According to r²SCAN, InGaAlAs₃(101̄0) surface in P6₃mc, #186 (slab thickness = 3.5 Å) has an average nearest-neighbor distance of 2.431 Å, a film thickness t from the outermost nuclear positions of 2.251 Å and a min. internuclear distance of 2.399 Å.
At the GGA-PBE level, IrNiSi₂(010) surface in Pmc2₁, #26 (slab thickness = 6.0 Å) shows an average nearest-neighbor distance of 2.300 Å, a film thickness t from the outermost nuclear positions of 4.850 Å and a min. internuclear distance of 2.298 Å.
At the GGA-PBE level, the (110) surface of BN in F-43m (5.1 Å film) shows an average nearest-neighbor distance of 1.485 Å, a film thickness t from the outermost nuclear positions of 3.820 Å and a min. internuclear distance of 1.461 Å.
At the PBE+D3(BJ) level, a sheet of Sb₂STe₂ in C2/m, #12 (1-layer-thick film) shows an average nearest-neighbor distance of 2.722 Å, a thickness t measured between outermost atomic centres of 7.131 Å, an a-axis lattice constant of 4.096 Å and a unit-cell edge length b of 14.42 Å.
According to GGA-PBEsol, wurtzite HgSe(101̄0) surface (slab thickness = 15.1 Å) has an average nearest-neighbor distance of 2.621 Å, a film thickness t from the outermost nuclear positions of 12.99 Å and a min. internuclear distance of 2.546 Å.
At the GGA-PBE level, MoCrB₂(110) surface in I4₁md, #109 (slab thickness = 4.3 Å) (remark: doubtful) shows an average nearest-neighbor distance of 1.965 Å, a film thickness t from the outermost nuclear positions of 2.693 Å and a min. internuclear distance of 1.730 Å.
According to r2SCAN+D3(BJ), a sheet of VOCl in Pmmn, #59 (2-layer stack) has an average nearest-neighbor distance of 2.098 Å, a thickness t measured between outermost atomic centres of 13.11 Å and a mean interlayer spacing ⟨d⟩ of 7.879 Å.
According to GGA-PBE, PtNiGe₂(010) surface in Pmn2₁, #31 (slab thickness = 16.7 Å) has an average nearest-neighbor distance of 2.444 Å, a film thickness t from the outermost nuclear positions of 15.88 Å and a min. internuclear distance of 2.430 Å.